First-principles data

According to r2SCAN, Ru on Zr's site in Pb2ZrTiO6 [R3m] has a QTAIM charge of the Ru atom with the defect in the +4 charge state of 2.36 e, a QTAIM charge of the Ru atom with the defect in the +3 charge state of 2.29 e, a QTAIM charge of the Ru atom with the defect in the +2 charge state of 2.21 e, a QTAIM charge of the Ru atom with the defect in the +1 charge state of 2.10 e, a QTAIM charge of the Ru atom with the defect in the 0 charge state of 1.85 e and a QTAIM charge of the Ru atom with the defect in the -1 charge state of 1.56 e.

At the ωB97M-V//ωB97X-D3(BJ) level, the gas-phase protolysis Co(tmeda)Cl2 + H2O2 → Co(tmeda)(OOH)Cl + HCl (tmeda: tetramethylethylenediamine) (remark: this method missed its lab check on transition metals' reaction enthalpies) shows a ΔHr(T = 298 K) of 69.3 kJ mol⁻¹, a reaction free energy ΔG at 100 °C and 1 bar of 74.1 kJ mol⁻¹, a reaction free energy ΔG at 200 °C and 1 bar of 75.4 kJ mol⁻¹, a reaction free energy ΔG at 300 °C and 1 bar of 76.5 kJ mol⁻¹ and a reaction free energy ΔG at 400 °C and 1 bar of 77.5 kJ mol⁻¹.

At the TASK on r²SCAN geometries level, bulk GaP (F-43m) in which 1.56% of the phosphorus sites are occupied by selenium (impurity density 3.9×10²⁰ cm⁻³) (neutral dopants in a periodic supercell, undoped r2SCAN lattice parameters, without SOC) (remark: not checked against measurements) shows a L-valley energy relative to the conduction band minimum in the undoped host of 0.232 eV, a L-valley energy relative to the conduction band edge (doped minus undoped) of 0.020 eV, an energy of the Γ valley above the CBM (undoped) of 0.797 eV and a Gamma-valley energy shift with respect to the CB edge due to doping of 0.032 eV.

According to HSE06 on r²SCAN+rVV10 geometries, tetragonal (P42/nmc) HfO2:Gd with Gd at a cation-site fraction of 6.25% and compensating V_O at an O-site fraction of 1.56% (lattice-matched to the polar phase's (001) plane under -3% biaxial strain, own minimum-energy orientation, cation disorder from a single Hf30Gd2O63 SQS) (remark: the same calculation in r2SCAN+rVV10 missed its lab check) has a relative energy with respect to the ferroelectric Pca2_1 film of 4.0 meV per formula unit.

According to r²SCAN+rVV10, HNMe2 adsorbed on Ge(111), with one Cl on each top Ge atom (not dissociated, surface concentration 0.80E14 cm-2) (remark: not checked against measurements; the gap nearly closes, so it's sensitive to the cell and method) has an adsorbate binding energy Eb (more negative = stronger binding) of -0.26 eV.

According to r2SCAN, interstitial B at the coincidence interface of Si-terminated CoSi2(111) with N-terminated wurtzite AlN(000-1) (one solute atom per 1.10 nm², with AlN strained 0.7% and 0.7% to fit a 9:13 surface-cell match at 13.9° rotation) (remark: not checked against measurements; an idealized interface, with no sites tried inside the AlN; it's nearly two separate defects in one place; may depend strongly on the coverage; on the faces it's nearly two separate defects; the conductor would break within itself first; includes a transfer of charge that parted faces wouldn't have) has a free-surface segregation energy from its most stable form, which pushes one Co off its site into an interstice, in bulk CoSi2 (negative if bound) (solute on the AlN fracture surface) of -4.75 eV.

According to RPBE at r²SCAN's lattice, C on O's site next to La on Zr's site in monoclinic ZrO2 [P21/c] (charge 0, at a 4-fold site of O, C1 symmetry, local vibrational mode: the highest of 2, mainly a stretch of O-C) (remark: its lab check passed, but had no case like this) has a harm. freq. of 1036 1/cm.

According to optB88-vdW//rev-vdW-DF2, atomic I coadsorbed with a pre-existing Cl adlayer (9.2 atoms nm⁻²) on Si-terminated TaSi2(10-12) (supercell area of 1.53 nm²) (remark: the same calculation in rev-vdW-DF2 missed its lab check on clean surfaces; the surface itself rearranges; the layer has a lower arrangement that the search missed; may include a further rebuilding of the surface; the layer is metastable) has an adsorption energy ΔE_ads (exothermic negative) of -1.38 eV and an E_ads − E_ads(clean surface), positive if weaker of 1.37 eV.

At the r²SCAN on HSE06 geometries level, Os on Si's site in 4H-SiC [P63mc] (4H polytype, charge -1, spin 1/2, on the hexagonal site of Si, about Cs symmetry, nucleus: C with 4 Si at 1.88 to 1.90 Å, 4.77 Å from the atom with the most spin) shows a N↑ − N↓ in the atom's Voronoi cell of 0.011 electrons.

At the HSE06 on r²SCAN geometries level, an O atom (bonded to 3 Ga; 2.59 Å from the defect) at interstitial H (charge +1; as a hydroxyl; nearest metals Ga at 2.3 Å, Ga at 2.7 Å, In at 2.7 Å, Ga at 2.8 Å and Ga at 2.9 Å) in a-InGaO (In:Ga = 1:2) (remark: such values missed their lab check; a learned potential made the glass; includes a lasting rearrangement of the glass) shows an electric quadrupole coupling constant C_Q of the O-17 nucleus of 4.43 MHz.

According to PBEsol at r²SCAN's lattice, Ag on Zn's site next to Si on Zn's site in wurtzite ZnO [P63mc] (charge +2, C1 symmetry) has a ⟨d(Si–O)⟩ over 4 O neighbors of the defect Si of 1.672 Å.

At the CCSD(T)//ωB97X-D3(BJ) level, the gas-phase reaction Ga(C2H5)(OH)2 + H2O → Ga(OH)3 + C2H6 shows a ΔHr(T = 298 K) of -60.8 kJ mol⁻¹.

At the PBEsol level, the band of the O-H stretch of hydrogen-bonded OH bonded to two Hf (one mode per cell) at the reacting site before the step O-H* + O-Hf(OH)3* → (O)2Hf(OH)2* + H2O (earlier: HfCl4 binds at O-H and loses Cl as HCl, then H2O replaces the grafted group's Cl with OH, releasing HCl (three times)) on hydroxylated monoclinic HfO2(-111), with 2.3 terminal OH and 2.3 bridging OH per nm² (1.3 nm² cell) shows a mean internuclear distance r of the bonds taking part in the stretch of 1.036 Å.

According to rev-vdW-DF2//r²SCAN+rVV10, the ligand transfer F* + CH3COOH → CH3COO* + HF, which hands CH3COO to a top Si atom (originally bonded to 3 O and 1 F) on α-cristobalite SiO2(101) with 4.9 F atoms per nm² (1.63 nm² supercell) (remark: r2SCAN+rVV10 missed its lab check on barriers) has an intrinsic barrier from the adsorbed state of 0.93 eV, an energy of the transition state relative to the isolated reactants of 0.51 eV, a reverse activation energy from the adsorbed products of 0.48 eV and an overall barrier including desorption (largest rise from any state to a later one) of 0.93 eV.

According to r2SCAN, cleavage along the (110) plane of TiSi2 [Cmcm] (C49 (a < c < b), cut at a 0.70 Å interlayer spacing, terminations Ti / Ti) (remark: r2SCAN probably overstates the clean faces' magnetism) has a traction at a rigid opening displacement of 1.05 Å of 21.0 GPa, a traction at a rigid opening displacement of 1.4 Å of 14.1 GPa, a traction at a rigid opening displacement of 1.9 Å of 7.69 GPa, a traction at a rigid opening displacement of 2.6 Å of 3.86 GPa and a traction at a rigid opening displacement of 3.6 Å of 1.50 GPa.

At the HSE06 on r²SCAN geometries level, 3C-SiC (F-43m) with Mg on 3.12% of the Si sites (1.5×10²¹ cm⁻³) (periodic array of neutral dopants, at the undoped r2SCAN lattice, no spin-orbit coupling) (remark: not checked against measurements; the valence band edge is ill-defined) shows a calculated average energy of the next-to-lowest minority-spin dopant-induced band in the gap, from the valence band edge of 0.93 eV, a calculated E_min − E_VBM of the second-lowest minority-spin in-gap impurity band of 0.83 eV, a calculated E_top of the second-lowest minority-spin gap impurity band, referenced to EV of 0.98 eV, an electron occupancy of the next-to-lowest minority-spin impurity band in the gap of 0.0 %, a magnesium fraction of the 2nd-lowest minority-spin impurity band in the gap of 6 % and a weight of the second-lowest minority-spin in-gap impurity band on the atoms neighboring Mg of 45 %.